First-principles data

a (31-1)-oriented GdY16ScGa6O36 surface (Cm, #8) was studied in r²SCAN (remark: may be polar), where its surface energy equals 1.35 J/m2.